one-shot HSE06 on r2SCAN+rVV10 orbitals and geometries predicts that a free-standing (001) slab of polar orthorhombic (Pca21) ZrO2 with 2 cation layers (polar axis c, with 2 H2O taken up on each face per 27 Å² cell) (remark: not checked against measurements; includes the effect of the field from its faces' net charge; it may have no barrier to the lower form; only metastable) has a slab energy in excess of the bulk crystal and free H2O at 0 K, divided by the total area of both surfaces of 0.029 J/m^2 and a ΔE vs. bulk m-phase (P21/c) and free H2O at 0 K of 86.2 meV per cation.
one-shot HSE06 on r2SCAN+rVV10 orbitals and geometries predicts that a free-standing (101) film of 6 cation layers cut from polar orthorhombic (Pmn21) HfO2 (indexed on a 3.4 × 5.1 × 3.8 Å cell, with 2 H2O taken up on each face per 26 Å² cell, faces named by its polarization as cut) (remark: not checked against measurements; the film left that phase as it relaxed, and what it became depends on the search) has a slab energy in excess of the bulk crystal and free H2O at 0 K, divided by the total area of both surfaces of -0.199 J/m^2 and a ΔE vs. bulk m-phase (P21/c) and free H2O at 0 K of 82.0 meV per cation.